Computed values

PBEsol predicts that copper tin telluride (Cu$_2$SnTe$_3$) [Cmc2$_1$, no. 36] has a volume of 28.0 Å³/atom.
PBEsol predicts that LaTiSbO6 [P312] has a volume of 13.5 Å³/atom.